AgAlO2 [P63/mmc], (11-20) surface, 5.8 Å film
functional: HSE06@PBE
ionization potential: 6.33 eV

C$_3$Mo$_2$SiZr$_2$ [P6$_3$mc]
functional: PBEsol
density of states within about 0.4 eV of the Fermi level: 0.371 states/eV per atom